Compound & Space group & Method & Shear modulus [GPa] & Young's modulus [GPa] \\
\hline
Sc$_{3}$Co$_{3}$SnGe$_{2}$ & P-62m & DFT-r2SCAN & 62 & 157 \\
BaPbSn & P-3m1 & r²SCAN+rVV10 & 20 & 50 \\
Mn$_{4}$Ni$_{3}$Al & Imm2 & DFT-r2SCAN & 66 & 171 \\
Mn$_{6}$GaGe & I-4m2 & DFT-PBEsol & 69 & 182 \\